First-principles data

crystal & system & functional & remark & core-level Co 2p3/2 binding-energy shift (relative to the substrate's own line) [eV] \\
\hline
pristine Co(0001) & surface Co atom (bonded to 9 Co, and to Cl of the adsorbate; 0.1 Å above the adsorbate-free surface's top heavy atom; one of 4 alike) beside intact adsorbed HfCl4, adsorbed at a surface density of 1.19 × 10¹⁴ per cm² & PBEsol ΔSCF on r2SCAN+rVV10 geometries & its lab check passed, but had no case like this; about the mean of a spin-split line & -0.21 \\
bare CoSi2(111), ending in a Si-Co-Si trilayer & surface Co atom (bonded to 7 Si, and to Cl of the adsorbate; 0.5 Å below the adsorbate-free surface's top heavy atom) beside reacted SiH3Cl (split into SiH3 (on Co and Si) and Cl (on Co and Si)), coverage 0.91 per nm² & RPBE ΔSCF on r2SCAN+rVV10 geometries & its lab check passed, but had no case like this; other products may be lower & -0.32 \\